Calculated properties

Task: estimate the r2SCAN meta-GGA result for ScGaAl2N4 (Pm) (at 4 GPa).
Answer: maximum first-shell Ga–neighbour separation r_max 1.983 Å and volume change -2.069 %

Q: What does PET-MAD-S 1.6+D3(BJ) (machine-learned potential) give for ordered In0.875Al0.125P (R3m)?
A: The min. optical phonon freq. at Γ (imag. as negative) is 27.57 cm-1, the κl,avg (300 K) is 33.43 W/m-K, the 300 K lattice thermal conductivity (LTC) transverse to the c axis is 37.23 W/m-K, the lattice contribution to the c-axis thermal conductivity at 300 K is 25.84 W/m-K and the mean κ_lat of the monoisotopic crystal at T = 300 K is 33.61 W/m-K.

Q: What does r2SCAN meta-GGA give for Cu2MgS4Si (I-42m) (+0.75% biaxial strain parallel to (001))?
A: The static dielectric constant ε0 is 8.3.

Task: estimate the SevenNet-0 (machine-learned potential) result for Cr3CuIr2Zr6 (Cmmm).
Answer: modulus of rigidity (Hill average) 44.12 GPa, VRH Young's modulus 122.5 GPa, isotropic Poisson ratio (VRH) 0.388, longitudinal sound velocity vl (polycrystalline) 5.144 km s⁻¹, polycrystalline transverse sound velocity 2.199 km s⁻¹ and θD from the mean sound velocity 285.2 K

Task: estimate the PET-MAD-S 1.6 (machine-learned potential) result for C3NbVW (I4mm) ([100] axis strained uniaxially by +0.5%) (remark: without LO-TO splitting).
Answer: top zone-centre optical mode 721 cm-1

Task: estimate the PET-MAD-S 1.6 (machine-learned potential) result for Cd2GeSiAs4 (I-4).
Answer: compression modulus 62 GPa

Q: What does PET-OMAD-S (machine-learned potential) give for InAl5As3Bi3 (P3m1)?
A: The atomic volume is 28.1 Å³ per atom.

Q: What does HSE06 hybrid DFT give for Al3Ga3P2Sb4 (P3m1)?
A: The calculated energy band gap is 0.22 eV.

Task: estimate the optPBE-vdW result for Ag2HgGeS3Te (Cm) (+3% biaxial strain in the (001) plane).
Answer: atomic volume 26.6 Å³ per atom

Experiment gives CV2 (phase not stated) a formation enthalpy of -35.4 kcal/mol (298 K).
Task: estimate the DFT (PBEsol) result for ε-Fe2N-type CV2.
Answer: formation energy from the elements -0.55 eV atom⁻¹

Q: What does r2SCAN meta-GGA give for ordered Sc0.5Al0.5N (R3m) (under an applied pressure of 3 GPa)?
A: The unit cell dimension a is 3.239 Å, the cell length c is 16.18 Å, the crystal density is 3.388 g/cm³, the nearest-neighbor distance averaged over all atoms is 1.937 Å, the shortest center-to-vertex distance in the Sc coordination polyhedron is 2.033 Å and the maximum first-shell Sc–neighbour separation r_max is 2.131 Å.

Task: estimate the G0W0+BSE result for Cs2MgBr4 (I4/mmm).
Answer: binding energy of the lowest Q = 0 exciton 0.779 eV, energy of the lowest optically active exciton 5.967 eV and real part of the complex refractive index at 589 nm with excitonic effects 1.766

Task: estimate the DFT (PBEsol) result for In4NSb3 (R3m).
Answer: min. optical phonon freq. at Γ (imag. as negative) 24.08 cm-1

Task: estimate the DFT-LDA result for CuIr2Rh2 (Cm).
Answer: atomic volume 13.1 Å³ per atom

Q: What does r2SCAN meta-GGA give for CoFe4Sn (P4/mmm)?
A: The unit cell dimension a is 3.053 Å, the cell length c is 8.489 Å, the crystal density is 8.418 g/cm³, the nearest-neighbor distance averaged over all atoms is 2.541 Å and the mean separation ⟨d⟩ between tin and its 14 closest neighbors is 2.844 Å.

As measured, unstrained Sr2MnO4 (K2NiF4 type, I4/mmm) has an ordered moment of 2.42 μB (for Mn, along c, neutron diffraction).
Q: What does DFT-LDA give for Sr2MnO4 (I4/mmm) (+2.4% biaxial strain in the (100) plane) (remark: not the ground state)?
A: The density of electronic states g(E) within roughly 0.2 eV on either side of the Fermi level is 0.212 states/eV per atom, the spin polarisation near the Fermi level is 95.09 % and the maximum local spin moment is 2.566 μB.

Task: estimate the r2SCAN meta-GGA result for Sb3SiV2 (P-4m2).
Answer: crystal density 7.407 g/cm³, nearest-neighbor distance averaged over all atoms 2.744 Å, unit cell dimension a 3.771 Å, cell length c 7.807 Å and average nearest-neighbor distance at the 9-coordinate V site 2.795 Å

Q: What does mBEEF give for ordered Hf0.5Ti0.5GeO4 (Cmm2) (remark: doubtful: it includes the strain energy of another functional's geometry)?
A: The formation energy from the elements is -2.64 eV atom⁻¹.

Task: estimate the HSE06 hybrid DFT result for Pb3Si3Sn2 (R3m).
Answer: density of electronic states g(E) within roughly 0.2 eV on either side of the Fermi level 0.315 states/eV per atom

Task: estimate the DFT (PBEsol) result for Fe3VZr2 (R-3m) (under an applied pressure of 12 GPa) (remark: without LO-TO splitting).
Answer: top zone-centre optical mode 369 cm-1

Task: estimate the HSE06 hybrid DFT result for GeCu3 (P63/mmc).
Answer: calculated energy band gap 0.00 eV

Q: What does HSE06 hybrid DFT give for GaPd2Sr (R-3m)?
A: The atomic volume is 22.2 Å³ per atom.

Task: estimate the DFT-LDA result for InPt2Sn (P4/mmm).
Answer: min. optical phonon freq. at Γ (imag. as negative) 23.86 cm-1

Q: What does LAK give for rock-salt NTi (Fm-3m) (+1.2% biaxial strain parallel to (111))?
A: The density of electronic states g(E) within roughly 0.2 eV on either side of the Fermi level is 0.438 states/eV per atom, the mean Fermi velocity ⟨vF⟩ is 6.866 10⁵ m/s, the total energy per atom referenced to zero strain is 5.584 meV atom⁻¹ and the mean in-plane stress σ∥ (positive = tensile) is 6.867 GPa.